Computed values

Formula, Symmetry, Functional, Result
tetragonal Zn2GeSe4, P-42m, perturbation theory for the dielectric response (r²SCAN), optical dielectric constant entering the Fröhlich polaron model 7.19
hexagonal NaCaP, P-62m, perturbation theory for the dielectric response (r²SCAN), optical dielectric constant entering the Fröhlich polaron model 6.92
orthorhombic Ca2HfTe4, Cmmm, DFT-r2SCAN, optical dielectric constant entering the Fröhlich polaron model 7.24; static relative permittivity ε_s entering the polaron model 21.3; average LO phonon energy 20 meV
orthorhombic K2SiP2, Ibam, perturbation theory for the dielectric response (r²SCAN), optical dielectric constant entering the Fröhlich polaron model 5.04
orthorhombic Ba2BeP2, Ibam, perturbation theory for the dielectric response (r²SCAN), optical dielectric constant entering the Fröhlich polaron model 8.44
tetragonal Rb2PoBr6, I4/m, perturbation theory for the dielectric response (r²SCAN), optical dielectric constant entering the Fröhlich polaron model 3.76
kesterite Ag2ZnGeS4, I-4, DFT-r2SCAN, optical dielectric constant entering the Fröhlich polaron model 6.48; static relative permittivity ε_s entering the polaron model 9.2
orthorhombic Ca2ZnP2, Cmc21, DFT-r2SCAN, optical dielectric constant entering the Fröhlich polaron model 8.39; static relative permittivity ε_s entering the polaron model 15.9
cubic CaY2Te4, Fd-3m, perturbation theory for the dielectric response (r²SCAN), optical dielectric constant entering the Fröhlich polaron model 6.03
trigonal LiBiSnI6, P312, perturbation theory for the dielectric response (r²SCAN), optical dielectric constant entering the Fröhlich polaron model 7.19
chalcopyrite silver aluminum selenide, -, perturbation theory for the dielectric response (r²SCAN), optical dielectric constant entering the Fröhlich polaron model 6.13
tetragonal Be2GeSe4, I-4, perturbation theory for the dielectric response (r²SCAN), optical dielectric constant entering the Fröhlich polaron model 7.03